Simulation summary

adsorbed Mo monomer at a type-B step (triangular microfacet) on Ti(0001)
functional: DFT (PBEsol)
remark: the same calculation in r2SCAN+rVV10 missed its lab check on barriers; the adatom is metastable, as it's lower once it enters or rearranges the surface; it may sink or react before it hops; the program warned about an electronic state
terrace hopping barrier, upper terrace: 0.166 eV
ledge diffusion barrier, hopping at the foot of the step: 0.364 eV
Ehrlich–Schwoebel barrier for hopping (step-descent saddle energy minus terrace saddle energy): 0.786 eV
step-down diffusion barrier via atomic exchange, relative to the upper-edge site: 0.014 eV
ES barrier for descent by exchange, E_saddle(step) − E_saddle(terrace): -1.092 eV